Calculated properties

r2SCAN meta-GGA run on monoclinic Ge2 O10 Ru3 in #14 finished: density ρ = 5.43 g cm⁻³, formation energy with respect to competing phases = 222 meV per atom, atomization energy per atom = 4.89 eV per atom